DFT results

compound	case	functional	remark	decadic logarithm of the forward rate coefficient in s⁻¹ at 200 °C	decadic logarithm of the forward rate coefficient in s⁻¹ at 300 °C	decadic logarithm of the forward rate coefficient in s⁻¹ at 400 °C
H abstraction step Rh(N,N′-dimethylacetamidinate)(CO)₂* → Rh(CH₃NC(CH₃)NCH₂)(CO)₂* + H* on rhodium(111) at an O precoverage of 10.2 nm⁻²	1.57 nm² cell, Me-amd: N,N'-dimethylacetamidinate	harmonic transition-state theory on rev-vdW-DF2	this method missed its lab check on clean surfaces' barriers; may be too fast, as any rise to the separated fragments isn't counted	7.5	8.7	9.6